Crystal, Symmetry, System, Method, Remark, Result
pristine α-Al2O3(0001), -, "gain peak (mostly the umbrella of CH3 bonded to Si; the higher in wavenumber of 2 such) in the infrared difference spectrum (after less before, reacting groups only, field normal to the surface, 20 cm-1 line width) of the step SiMe3Cl → SiMe3* + Cl*, lateral cell size 1.4 nm²", r2SCAN+rVV10, "such values missed their lab check in r2SCAN+rVV10; other bonds also changed, which the equation doesn't show; the product may have lower forms", harmonic wavenumber 1277 cm-1
bare (100) face of MgO, -, "Cl atom (in Cl3Ti; bonded to Ti; Cl-Ti 2.27 Å) of the adsorbed product of the step TiCl4 → TiCl3* + Cl*, adsorbed at a surface density of 0.71 × 10¹⁴ per cm²", r2SCAN ΔSCF on r2SCAN+rVV10 geometries, "its lab check passed, but had no case like this; the product may have lower forms", "core-level Cl 2p3/2 binding energy (from the vacuum level of the adsorbate-free surface, calibrated to one measured line) 202.72 eV"
clean Co(0001) surface after uptake of 1.6 Cl atoms/nm², -, "reaction 1/2 Cl2(g) → Cl(surface), lateral cell area of 0.63 nm²", rev-vdW-DF2//r2SCAN+rVV10, r2SCAN+rVV10 missed its lab check, mean reaction energy (from zero up to this coverage) -2.36 eV
heavily doped ZnSe (F-43m) with 1.56% substitution of Zn by Al ([Al] = 3.4×10²⁰ cm⁻³), -, "periodic dopants in charge state q = 0, undoped lattice parameters from r2SCAN, w/o SOC", TASK on r2SCAN geometries, not checked against measurements, "band velocity relative to the undoped band's (corrected for the array's band folding, at the Fermi surface) 1; spectral weight kept by the unfolded band (at the Fermi surface) 99 %; share of the band on Al (at the Fermi surface) 1.0 %; share of the band on the replaced atom before doping (at the Fermi surface) 0.7 %"
wurtzite gallium nitride, -, "interstitial Au atom, q = +1", r²SCAN, "such values missed their lab check, which had only other elements", initial-state Ga 2p binding-energy shift from the perfect crystal (one atom 5.1 Å from the defect's centre) 0.76 eV
In-Ga-O in the amorphous phase (In:Ga at. ratio 1:1), -, "O atom (bonded to 3 In and 1 Ga; 2.85 Å from the defect) at interstitial H (charge +1; as a hydroxyl; nearest metals Ga at 2.4 Å, In at 2.6 Å, In at 2.6 Å, In at 2.7 Å and In at 2.9 Å)", HSE06 on r2SCAN geometries, such values missed their lab check; a learned potential made the glass, quadrupole coupling C_Q of ¹⁷O 2.92 MHz
ditungsten carbide, "P-31m, No. 162", interstitial Os atom, r²SCAN, -, Bader charge of Os -0.29 e; magnetic moment of Os 0 μB; relaxation volume 15.5 Å³; shortest Os-C distance 2.17 Å; shortest Os-W distance 2.42 Å
rhombohedral LaAlO3, R-3c, "Hf on Al's site next to interstitial H, charge 0", r²SCAN, -, Bader charge of O (mean over 2 atoms 3.2 Å from the defect's centre) -1.55 e; Bader charge of O (mean over 2 atoms 3.5 Å from the defect's centre) -1.55 e; Bader charge of La (mean over 2 atoms 3.6 Å from the defect's centre) 2.13 e; Bader charge of O (mean over 2 atoms 4.3 Å from the defect's centre) -1.54 e
(0001) β-Si3N4 bearing 6.0 Si-H bonds and 6.0 NH groups per nm², -, "etch step (*N)2(*NH)SiH + HF(g) + HF(g) → (*N)(*NH)SiHF + *NH + HF(g) (HF breaking the Si-N back bond (to *N), with a second HF as the proton's relay), periodic slab with a lateral area of 1.50 nm²", HSE06-D3(BJ)//r2SCAN+rVV10, not checked against measurements; a better way to the gas may need less, desorption energy of the gaseous product 0.36 eV
monoclinic hafnium oxide, "P21/c, No. 14", "W-for-Hf substitution next to a Ba-for-Hf substitution, charge +1, spin 1/2, about C1 symmetry, nucleus: O with 3 Hf at 2.01 to 2.88 Å, 1 O at 2.03 Å and 1 Ba at 2.45 Å, 2.03 Å from the atom with the most spin", HSE06, "a lower, rearranged state exists", net p spin on the atom (in its PAW sphere) 0.364 electrons
cubic zirconium nitride, -, "N-vacancy-assisted migration of N-site F, path: the lowest for long-range travel", r²SCAN, not checked against measurements, lowest principal value of the saddle's elastic dipole less the ground state's orientation average (positive if it expands the crystal) 3.6 eV; middle principal value of the saddle's elastic dipole less the ground state's orientation average (positive if it expands the crystal) 9.7 eV; highest principal value of the saddle's elastic dipole less the ground state's orientation average (positive if it expands the crystal) 18.0 eV
gas-phase oxidative addition Ir(Me-amd)(CO) + H2 → IrH2(Me-amd)(CO), -, "Me-amd: N,N'-dimethylacetamidinate", PBE0-D3(BJ)//ωB97X-D3(BJ), the same calculation in ωB97M-V missed its lab check on activation energies; a lower saddle may exist, "transition-state enthalpy at 298 K (relative to the separated reactants, singlet path, step 2 of 2) -125.0 kJ/mol"
β-gallium oxide, "C2/m, No. 12", "Si-for-Ga substitution next to a Ca-for-Ga substitution, ground-state configuration in each charge state", HSE06, not checked against measurements, lowest principal value of the elastic dipole (positive if it expands the crystal) (charge 0) 4.9 eV; middle principal value of the elastic dipole (positive if it expands the crystal) (charge 0) 9.1 eV; highest principal value of the elastic dipole (positive if it expands the crystal) (charge 0) 11.6 eV
H interstitial in an amorphous In-Ge mixed oxide (In:Ge = 5:1 by moles of metal), -, site mean, r2SCAN + transition-state theory, a learned potential made the glass; not checked against measurements; in r2SCAN it would probably ionise first at some sites, "log10 of the lowest-barrier hop's rate per second (charge -1, H moves among the metals, at 100 °C) 3.3; log10 of the lowest-barrier hop's rate per second (charge -1, H moves among the metals, at 250 °C) 6.1; log10 of the lowest-barrier hop's rate per second (charge -1, H moves among the metals, at 400 °C) 7.7"
the reaction CoH(PF3)4(g) + Si2H6(g) → CoSi2(s) + 4 PF3(g) + 7/2 H2(g), -, -, optB88-vdW//rev-vdW-DF2, "this method missed its lab check, putting depositions too far uphill", electronic reaction energy 0.44 eV; reaction free energy with each gas at 1 bar (200 °C) -3.45 eV; reaction free energy with each gas at 1 bar (300 °C) -4.18 eV; reaction free energy with each gas at 1 bar (400 °C) -4.90 eV
As at the Mo Σ3 (111) symmetric tilt GB with [1-10] tilt axis (bcc), -, one impurity atom per 0.69 nm², r²SCAN, only its sign was checked against measurements, Rice-Wang change in the work of separation per solute atom (negative if embrittling) (solute at its most stable site on either fracture surface) -1.58 eV; change in the work of separation per area (solute at its most stable site on either fracture surface) -0.37 J/m²
amorphous In-Ga oxide (In:Ga = 1:5), -, "O atom (bonded to 3 Ga; 3.25 Å from the defect) at an O vacancy with one H 2.2 Å away (charge -1; as H on metal; the missing O was bonded to 3 Ga; the metals nearest to the vacant site are Ga at 1.5 Å, Ga at 1.6 Å, Ga at 2.2 Å, In at 3.2 Å and Ga at 3.4 Å)", LAK on r2SCAN geometries, "such values missed their lab check; a learned potential made the glass; metals trap two of the electrons, and in HSE06 such forms are almost never as stable as charge +1", quadrupole coupling C_Q of ¹⁷O 4.27 MHz
the reaction CH3OH* → CH3O* + H* on Hf/N-terminated HfN(100), -, -, rev-vdW-DF2, -, O-H distance in the transition state (breaking bond) 1.25 Å; magnitude of the transition state's imaginary frequency (rigid slab) 1114 cm-1; net Bader charge on the adsorbate in the transition state -0.20 e; zero-point correction to the forward barrier -0.15 eV
gaseous IrCp(OH2), -, name: aqua(cyclopentadienyl)iridium, G0W0@ωB97X-D3(BJ)//ωB97X-D3(BJ), not checked against measurements; a ground state's spin is unsure, "binding energy of occupied level 7 (counted from the highest, with levels of like energy grouped) 7.8 eV; binding energy of occupied level 8 (counted from the highest, with levels of like energy grouped) 9.2 eV; binding energy of occupied level 9 (counted from the highest, with levels of like energy grouped) 9.9 eV; binding energy of occupied level 10 (counted from the highest, with levels of like energy grouped) 12.8 eV; binding energy of occupied level 11 (counted from the highest, with levels of like energy grouped) 12.8 eV; binding energy of occupied level 12 (counted from the highest, with levels of like energy grouped) 13.5 eV"
"Si(110), with one H on each top Si atom, then modified (added HCl: 1.6 per nm²)", -, "recoil ejection of H from the surface, kick along the outward normal to the H atom, which has 1 H-Si bond to the surface and lies 1.12 Å below the highest atom, 1.25 nm² cell at 0 K, one trajectory after a recoil of 4.086 eV", r2SCAN molecular dynamics, -, greatest force pulling the H back 2.92 eV/Å; rise of the H at the greatest force 1.42 Å; angle of its flight from the normal (as the H comes clear) 7 degrees; kinetic energy of its lateral motion (as the H comes clear) 0.00 eV; kinetic energy of the slab (as the H comes clear) 0.09 eV; largest displacement in the slab (as the H comes clear) 0.25 Å
platinum dialuminide, "Fm-3m, No. 225", "freestanding (110) thin film (t = 0.63 nm), thickness of 3 atomic planes", r²SCAN, this method missed its lab check on elements' work functions, work function 4.59 eV
"short-circuited Pt/PbTiO3/Pt heterostructure (tetragonal P4mm film, all layers (001)-oriented)", -, "N = 17 cation planes, PbO-terminated, fcc Pt with the film's in-plane lattice constant, sharp-interface single-domain model, Ba on all terminal cation sites of the top interface, P oriented from the top interface toward the bottom", TASK on r2SCAN+rVV10 geometries, not checked against measurements, out-of-plane electric field in the film (negative if it opposes the polarization) -2.2 MV/cm
Nb4N3, "I4/mmm, No. 139", "Zn diffusion by exchange with a vacancy, Nb sublattice, paired with V_Nb, rich limits at the elemental references or the onset of spontaneous vacancy formation, other compounds not considered", optB86b-vdW on r2SCAN geometries, the same calculation in r2SCAN missed its lab check; diffusion in real samples may be far faster, activation energy of diffusion with equilibrium vacancies (Nb-rich) 5.28 eV; activation energy of diffusion with equilibrium vacancies (N-rich) 3.27 eV
tungsten, "Pm-3n, No. 223", "Ta diffusion by exchange with a vacancy, substitutional on the W site, paired with V_W", optB86b-vdW on r2SCAN geometries, not checked against measurements, migration barrier (along [100]) 2.99 eV; upper bound on the migration barrier (in all three dimensions) 3.10 eV; top of the highest hop in which the guest moves (above the lowest guest-vacancy pair) 1.05 eV; solute-vacancy binding energy (positive if they attract) 0.10 eV